First-principles data

Compound  Space group  Case  Functional  Remark  Result
α-Al2O3  R-3c  Ge on Al's site next to N on O's site, charge -1, spin 1/2, about C1 symmetry, nucleus: O with 3 Al at 1.82 to 1.95 Å and 1 Ge at 2.21 Å, 2.21 Å from the atom with the most spin  hybrid DFT (HSE06)  this charge is never the stable one  a_iso(¹⁷O) -55.1 MHz; anisotropic part b of the ¹⁷O hyperfine interaction (A∥ = a_iso + 2b) -8.84 MHz; ¹⁷O NQCC 2.37 MHz; asymmetry parameter η 0.63; atomic spin population (Voronoi partitioning) 0.057 electrons; s-orbital spin population in the atom's PAW sphere 0.006 electrons
beta-gallium oxide  C2/m, no. 12  Ca–vacancy complex (Ca_Ga–v_O), charge 0, spin 1/2, on the O site with 3 Ga at a mean 1.91 Å and the Ga site with 6 O at a mean 2.00 Å, about C1 symmetry, nucleus: O with 3 Ga at 1.85 to 1.97 Å, 3.28 Å from the atom with the most spin  PBEsol on HSE06 geometries  this charge is never the stable one  a_iso(¹⁷O) -17.2 MHz; anisotropic part b of the ¹⁷O hyperfine interaction (A∥ = a_iso + 2b) -1.79 MHz; ¹⁷O NQCC 4.61 MHz; atomic spin population (Voronoi partitioning) 0.023 electrons
orthorhombic hafnium oxide  Pca2₁, no. 29  Sr–vacancy complex (Sr_Hf–v_O), charge +1, spin 1/2, on the O site with 3 Hf at a mean 2.10 Å, about C1 symmetry, nucleus: O with 3 Hf at 2.10 to 2.19 Å and 1 O at 2.19 Å, 2.19 Å from the atom with the most spin  DD-PBE0 on HSE06 geometries  this charge is never the stable one; the electron may be partly the host's own  a_iso(¹⁷O) -58.1 MHz; anisotropic part b of the ¹⁷O hyperfine interaction (A∥ = a_iso + 2b) -72.2 MHz; ¹⁷O NQCC -6.78 MHz; atomic spin population (Voronoi partitioning) 0.448 electrons
monoclinic zirconia  -  Pd-for-Zr substitution, charge -1, spin 1/2, about C1 symmetry, nucleus: O with 1 Pd at 1.97 Å and 2 Zr at 2.03 to 2.13 Å, 1.97 Å from the atom with the most spin  r2SCAN on HSE06 geometries  in a test radical the isotropic part was over 25% off the all-electron value  a_iso(¹⁷O) -14.0 MHz; anisotropic part b of the ¹⁷O hyperfine interaction (A∥ = a_iso + 2b) -3.21 MHz
HZO  Pc, no. 7  Si–Si complex (Si_Hf–Si_Hf), polar orthorhombic phase, Hf and Zr in alternate (001) planes, charge +1, spin 1/2, about C1 symmetry, nucleus: O with 1 Si at 1.75 Å and 2 Zr at 2.18 to 2.32 Å, 2.21 Å from the atom with the most spin  PBEsol on HSE06 geometries  a lower, rearranged state exists  a_iso(¹⁷O) -32.6 MHz; anisotropic part b of the ¹⁷O hyperfine interaction (A∥ = a_iso + 2b) -45.5 MHz; ¹⁷O NQCC -2.62 MHz; atomic spin population (Voronoi partitioning) 0.283 electrons
MgO  Fm-3m  Sc on Mg's site next to a vacancy of Mg, charge +2, spin 3/2, about C2v symmetry, nucleus: O with 6 Mg at 2.08 to 2.14 Å, 2.93 Å from the atom with the most spin, mean of 4 alike  PBEsol on HSE06 geometries  -  a_iso(¹⁷O) -0.43 MHz; anisotropic part b of the ¹⁷O hyperfine interaction (A∥ = a_iso + 2b) -2.22 MHz; ¹⁷O NQCC -0.71 MHz; atomic spin population (Voronoi partitioning) 0.045 electrons